Computed values

Sc2MnFeCGe2(010) (Cm), slab thickness = 3.7 Å by hybrid DFT (HSE06) -> density of states within about 0.2 eV of the Fermi level 0.270 states/eV per atom, spin polarisation near the Fermi level 62.05 %, largest spin moment on one atom 2.871 μB
CoPdNi10 (Imm2), neutral antisite Pd on the Ni sublattice (Pd_Ni) (site 6 of 7), 36 atoms per supercell by r2SCAN+rVV10 -> density of states within about 0.4 eV of the Fermi level 1.316 states/eV per atom, spin polarisation near the Fermi level -77.56 %, net spin moment of the cell 28.37 μB, largest spin moment on one atom 2.074 μB
BaHg2 (Imma), Ga substituting for Hg, 1 in 16 by DFT-PBEsol -> substitution energy 0.20 eV
δ-WN (P-6m2), Re replacing W (Re_W), 1 out of 18 by r2SCAN+SOC (remark: doubtful: it includes the strain energy of another functional's geometry) -> substitution energy 0.70 eV
Sb2Te5, neutral antisite Sb on the Te sublattice (Sb_Te) (4-fold site) in a sheet, 35 atoms per supercell by hybrid DFT (HSE06) -> computed widest gap near the Fermi level 0.894 eV, largest spin moment on one atom 0.112 μB
rock-salt ScSe, Mo replacing Sc (Mo_Sc), 1 out of 16 by PET-OMAD-S (machine-learned potential) -> substitution energy 4.03 eV
LiBeAs(11-20) (P63mc), slab thickness = 9.6 Å by rev-vdW-DF2 -> electron affinity 3.50 eV
Li2CuSn2, (001) thin film, around 10 Å in thickness by DFT-PBEsol -> lattice constant a 4.392 Å, lattice constant b 4.392 Å, mean distance to the nearest neighbour 2.607 Å, height between the outermost atoms 8.028 Å